{"compound": "Ga8P7As", "space_group": "P3m1", "method": "PET-OMat-S (machine-learned potential)", "average lattice thermal conductivity at 300 K [W/(m K)]": 42.69, "phonon thermal conductivity κ_ph in the plane normal to c at 300 K [W/(m K)]": 49.38, "lattice thermal conductivity κ_L along c at 300 K [W/(m K)]": 29.32, "average κ_L at 300 K (isotopically pure) [W/(m K)]": 44.59}
{"compound": "In2AlN3", "space_group": "P3m1", "system": "-2% biaxial strain parallel to (0001)", "method": "PET-MAD-S 1.6 (machine-learned potential)", "average lattice thermal conductivity at 300 K [W/(m K)]": 64.75, "phonon thermal conductivity κ_ph in the plane normal to c at 300 K [W/(m K)]": 73.34, "lattice thermal conductivity κ_L along c at 300 K [W/(m K)]": 47.59, "average κ_L at 300 K (isotopically pure) [W/(m K)]": 65.23}
{"compound": "SbSeBr", "space_group": "P63mc", "method": "PET-OMat-S+D3(BJ) (machine-learned potential)", "average lattice thermal conductivity at 300 K [W/(m K)]": 1.679, "phonon thermal conductivity κ_ph in the plane normal to c at 300 K [W/(m K)]": 2.300, "lattice thermal conductivity κ_L along c at 300 K [W/(m K)]": 0.437, "average κ_L at 300 K (isotopically pure) [W/(m K)]": 1.687}
{"compound": "InGaAs2", "space_group": "P3m1", "experimental value": "In0.5Ga0.5As (alloy, F-43m): thermal conductivity 0.05 W/(cm K) (polycrystal, lattice part, minimum of the alloy series)", "method": "PET-OMAD-S (machine-learned potential)", "average lattice thermal conductivity at 300 K [W/(m K)]": 13.57, "phonon thermal conductivity κ_ph in the plane normal to c at 300 K [W/(m K)]": 13.98, "lattice thermal conductivity κ_L along c at 300 K [W/(m K)]": 12.74, "average κ_L at 300 K (isotopically pure) [W/(m K)]": 13.65}
{"compound": "Hg2SSe", "space_group": "P63mc", "method": "PBEsol", "remark": "doubtful: two programs disagree under PBEsol", "average lattice thermal conductivity at 300 K [W/(m K)]": 0.824, "phonon thermal conductivity κ_ph in the plane normal to c at 300 K [W/(m K)]": 0.825, "lattice thermal conductivity κ_L along c at 300 K [W/(m K)]": 0.823, "average κ_L at 300 K (isotopically pure) [W/(m K)]": 0.827}
{"compound": "WZ aluminum arsenide", "experimental value": "AlAs (F-43m): thermal conductivity 84 W/(m K) (bulk, approximate value); AlAs (sphalerite, F-43m): thermal conductivity 84 W/(m K) (300 K); AlAs (zincblende, F-43m): thermal conductivity 80 W/(m K)", "method": "PET-MAD-S 1.6 (machine-learned potential)", "average lattice thermal conductivity at 300 K [W/(m K)]": 88.88, "phonon thermal conductivity κ_ph in the plane normal to c at 300 K [W/(m K)]": 88.44, "lattice thermal conductivity κ_L along c at 300 K [W/(m K)]": 89.77, "average κ_L at 300 K (isotopically pure) [W/(m K)]": 88.88}
{"compound": "gray selenium", "system": "-2% biaxial strain parallel to (10-10)", "experimental value": "unstrained Se (P3121): thermal conductivity 2 W/(m K) (298 K); unstrained Se (gray (trigonal), P3121): thermal conductivity 1.31 W/(m K) (in the basal plane, 298 K), thermal conductivity 4.52 W/(m K) (along c, 298 K)", "method": "PET-OMat-S+D3(BJ) (machine-learned potential)", "average lattice thermal conductivity at 300 K [W/(m K)]": 2.799, "phonon thermal conductivity κ_ph in the plane normal to c at 300 K [W/(m K)]": 1.916, "lattice thermal conductivity κ_L along c at 300 K [W/(m K)]": 4.565, "average κ_L at 300 K (isotopically pure) [W/(m K)]": 2.847}
{"compound": "BeZnSeTe", "space_group": "P3m1", "system": "at 1.5 GPa", "method": "PBEsol", "average lattice thermal conductivity at 300 K [W/(m K)]": 22.58, "phonon thermal conductivity κ_ph in the plane normal to c at 300 K [W/(m K)]": 24.30, "lattice thermal conductivity κ_L along c at 300 K [W/(m K)]": 19.14, "average κ_L at 300 K (isotopically pure) [W/(m K)]": 24.88}
{"compound": "zinc-blende MgSe", "space_group": "F-43m", "method": "PET-OMAD-S (machine-learned potential)", "average lattice thermal conductivity at 300 K [W/(m K)]": 11.65, "average κ_L at 300 K (isotopically pure) [W/(m K)]": 12.21}
{"compound": "Zn4SeS3", "space_group": "P-43m", "method": "PBEsol", "average lattice thermal conductivity at 300 K [W/(m K)]": 21.16, "average κ_L at 300 K (isotopically pure) [W/(m K)]": 22.57}
{"compound": "calcium metasilicate", "space_group": "Cmcm", "experimental value": "CaSiO3 (wollastonite, P-1): thermal conductivity 4.03 W/(m K) (polycrystal, 298 K)", "method": "PET-MAD-S 1.6 (machine-learned potential)", "average lattice thermal conductivity at 300 K [W/(m K)]": 24.33, "average κ_L at 300 K (isotopically pure) [W/(m K)]": 24.77}
{"compound": "MgS", "space_group": "P42/mnm", "system": "+2% biaxial strain in the (110) plane", "method": "PET-MAD-S 1.6+D3(BJ) (machine-learned potential)", "average lattice thermal conductivity at 300 K [W/(m K)]": 20.43, "phonon thermal conductivity κ_ph in the plane normal to c at 300 K [W/(m K)]": 17.80, "lattice thermal conductivity κ_L along c at 300 K [W/(m K)]": 25.70, "average κ_L at 300 K (isotopically pure) [W/(m K)]": 21.15}
{"compound": "MgZn2O3", "space_group": "I4/mmm", "system": "pressurized to 4.5 GPa", "method": "PET-MAD-S 1.6 (machine-learned potential)", "average lattice thermal conductivity at 300 K [W/(m K)]": 17.47, "phonon thermal conductivity κ_ph in the plane normal to c at 300 K [W/(m K)]": 18.95, "average κ_L at 300 K (isotopically pure) [W/(m K)]": 17.85}
{"compound": "calcium nitride chloride", "space_group": "P63/mmc", "method": "PET-OMat-S (machine-learned potential)", "average lattice thermal conductivity at 300 K [W/(m K)]": 5.979, "phonon thermal conductivity κ_ph in the plane normal to c at 300 K [W/(m K)]": 7.547, "lattice thermal conductivity κ_L along c at 300 K [W/(m K)]": 2.843, "average κ_L at 300 K (isotopically pure) [W/(m K)]": 6.171}
{"compound": "B3As2Sb", "space_group": "Imm2", "system": "-1.2% biaxial strain in the (010) plane", "method": "PET-OMat-S (machine-learned potential)", "average lattice thermal conductivity at 300 K [W/(m K)]": 250.7, "average κ_L at 300 K (isotopically pure) [W/(m K)]": 295.7}
{"compound": "AlB3N4", "space_group": "P-43m", "method": "PET-OMAD-S (machine-learned potential)", "average lattice thermal conductivity at 300 K [W/(m K)]": 141.8, "average κ_L at 300 K (isotopically pure) [W/(m K)]": 150.3}
{"compound": "MgCd2Se2Te", "space_group": "Imm2", "method": "PET-OMat-S (machine-learned potential)", "average lattice thermal conductivity at 300 K [W/(m K)]": 5.002, "average κ_L at 300 K (isotopically pure) [W/(m K)]": 5.112}
{"compound": "AlB4N5", "space_group": "I-4m2", "system": "under uniaxial strain of -2% in the [110] direction", "method": "PET-MAD-S 1.6 (machine-learned potential)", "average lattice thermal conductivity at 300 K [W/(m K)]": 288.1, "phonon thermal conductivity κ_ph in the plane normal to c at 300 K [W/(m K)]": 355.9, "average κ_L at 300 K (isotopically pure) [W/(m K)]": 342.5}
{"compound": "ZrSn3O8", "space_group": "Pmmm", "method": "PET-OMat-S (machine-learned potential)", "average lattice thermal conductivity at 300 K [W/(m K)]": 23.37, "average κ_L at 300 K (isotopically pure) [W/(m K)]": 24.15}
{"compound": "ScAlCO", "space_group": "P63mc", "system": "under uniaxial strain of +1.6% in the [1-100] direction", "method": "PET-MAD-S 1.6 (machine-learned potential)", "average lattice thermal conductivity at 300 K [W/(m K)]": 21.76, "phonon thermal conductivity κ_ph in the plane normal to c at 300 K [W/(m K)]": 22.91, "lattice thermal conductivity κ_L along c at 300 K [W/(m K)]": 19.46, "average κ_L at 300 K (isotopically pure) [W/(m K)]": 21.78}
{"compound": "ZrSnO4", "space_group": "Cmmm", "method": "PET-OMAD-S (machine-learned potential)", "average lattice thermal conductivity at 300 K [W/(m K)]": 25.50, "average κ_L at 300 K (isotopically pure) [W/(m K)]": 26.20}
{"compound": "AlN", "space_group": "F-43m", "system": "+0.75% uniaxial strain along [111]", "experimental value": "unstrained AlN (2H, P63mc): thermal conductivity 2.85 W/(cm K); unstrained AlN (P63mc): thermal conductivity 260 W/(m K) (substrate ceramic); unstrained AlN (wurtzite, P63mc): thermal conductivity 2.5 W/(cm K), or 250 W/(m K) (single crystal, 300 K)", "method": "PET-OMat-S (machine-learned potential)", "average lattice thermal conductivity at 300 K [W/(m K)]": 264.5, "phonon thermal conductivity κ_ph in the plane normal to c at 300 K [W/(m K)]": 266.6, "lattice thermal conductivity κ_L along c at 300 K [W/(m K)]": 260.3, "average κ_L at 300 K (isotopically pure) [W/(m K)]": 264.9}
{"compound": "wulfenite (lead molybdate)", "space_group": "I41/a", "experimental value": "thermal conductivity 1.5 W/(m K) (scheelite, single crystal, 298 K), thermal conductivity 1.5 W/(m K) (same along a and c), thermal conductivity 1.5 W/(m K) (along c)", "method": "PET-OMAD-S (machine-learned potential)", "average lattice thermal conductivity at 300 K [W/(m K)]": 1.268, "phonon thermal conductivity κ_ph in the plane normal to c at 300 K [W/(m K)]": 1.337, "lattice thermal conductivity κ_L along c at 300 K [W/(m K)]": 1.129, "average κ_L at 300 K (isotopically pure) [W/(m K)]": 1.271}
{"compound": "Tl2AsBi", "space_group": "I-42d", "method": "PBEsol", "remark": "doubtful; metallic, and in good metals electrons carry most of the heat; the lattice part leaves out scattering by electrons, so may be too high", "average lattice thermal conductivity at 300 K [W/(m K)]": 0.496, "phonon thermal conductivity κ_ph in the plane normal to c at 300 K [W/(m K)]": 0.529, "average κ_L at 300 K (isotopically pure) [W/(m K)]": 0.496}